Simulation summary

tetragonal silver zinc iodide (Ag<sub>2</sub>ZnI<sub>4</sub>) [I-4] was studied in Meep, on r²SCAN+rVV10 with the gap of HSE06, where its wire-grid polarizer extinction ratio at 193 nm equals 37.7 dB and its transmission of the wire grid at 193 nm equals 25 %.
monoclinic Al<sub>2</sub>CrTi<sub>2</sub>O<sub>8</sub> [Pc] was studied in Meep, on r²SCAN+U with the gap of HSE06, where its wire-grid polarizer extinction ratio at 193 nm equals 27.6 dB and its transmission of the wire grid at 193 nm equals 31 %.